DFT results

Co4 La11 Mg9 (space group Cmmm, no. 65) / r²SCAN, for the best-conducting or the mean polarisation / energy of the lowest plasmon for the best-conducting or the mean polarisation 11.04 eV
AlB2-type niobium diboride (space group P6/mmm, no. 191) / r²SCAN, for the best-conducting or the mean polarisation (remark: above a zero of ε1 at 3.42 eV that is too damped to count) / energy of the lowest plasmon for the best-conducting or the mean polarisation 23.51 eV
Hf1 Sb1 Sc1 (space group P4/nmm, no. 129), wavelength: 775, thickness: 10 / r²SCAN+rVV10, for the best-conducting or the mean polarisation (remark: above a zero of ε1 at 1.26 eV that is too damped to count) / energy of the lowest plasmon for the best-conducting or the mean polarisation 16.93 eV
Bi1 Ge1 In1 (space group Pnma, no. 62) / r²SCAN+rVV10, for the best-conducting or the mean polarisation / energy of the lowest plasmon for the best-conducting or the mean polarisation 13.49 eV
Nb3P (space group P42/n) / r²SCAN, for the best-conducting or the mean polarisation / energy of the lowest plasmon for the best-conducting or the mean polarisation 21.14 eV
Ge1 Ni1 U1 (space group Pnma, no. 62) / r²SCAN, for the best-conducting or the mean polarisation / energy of the lowest plasmon for the best-conducting or the mean polarisation 15.87 eV
Nb6Ni16Si7 G phase / r²SCAN, for the best-conducting or the mean polarisation (remark: above a zero of ε1 at 1.09 eV that is too damped to count) / energy of the lowest plasmon for the best-conducting or the mean polarisation 20.20 eV
Ge1 Sc5 Se5 (space group C2/m, no. 12) / r²SCAN, for the best-conducting or the mean polarisation / energy of the lowest plasmon for the best-conducting or the mean polarisation 0.90 eV
Fe2 In1 Sc6 (space group Immm, no. 71) / r²SCAN, for the best-conducting or the mean polarisation (remark: above a zero of ε1 at 0.72 eV that is too damped to count) / energy of the lowest plasmon for the best-conducting or the mean polarisation 13.21 eV
C3 Cr2 Ta2 (space group R-3m, no. 166), wavelength: 555, thickness: 200 / PBEsol, for the best-conducting or the mean polarisation (remark: above a zero of ε1 at 0.84 eV that is too damped to count) / energy of the lowest plasmon for the best-conducting or the mean polarisation 11.83 eV
Ge3 Hf5 (space group P63/mcm, no. 193) / r²SCAN, for the best-conducting or the mean polarisation (remark: above a zero of ε1 at 1.24 eV that is too damped to count) / energy of the lowest plasmon for the best-conducting or the mean polarisation 18.84 eV
Ga12 Pd1 Tb4 (space group Im-3m, no. 229) / r²SCAN, for the best-conducting or the mean polarisation / energy of the lowest plasmon for the best-conducting or the mean polarisation 14.39 eV
C14 NbMn2 / r²SCAN, for the best-conducting or the mean polarisation (remark: above a zero of ε1 at 0.25 eV that is too damped to count) / energy of the lowest plasmon for the best-conducting or the mean polarisation 8.99 eV
Fe1 Ge1 Nb1 (space group P-62m, no. 189) / r²SCAN+rVV10, for the best-conducting or the mean polarisation (remark: above a zero of ε1 at 0.29 eV that is too damped to count) / energy of the lowest plasmon for the best-conducting or the mean polarisation 20.52 eV
Ge4 Pd3 (space group R-3m, no. 166) / r²SCAN+rVV10, for the best-conducting or the mean polarisation / energy of the lowest plasmon for the best-conducting or the mean polarisation 16.75 eV
Nb3 Pd1 (space group Pm-3n, no. 223) / r²SCAN, for the best-conducting or the mean polarisation (remark: above a zero of ε1 at 0.31 eV that is too damped to count) / energy of the lowest plasmon for the best-conducting or the mean polarisation 9.98 eV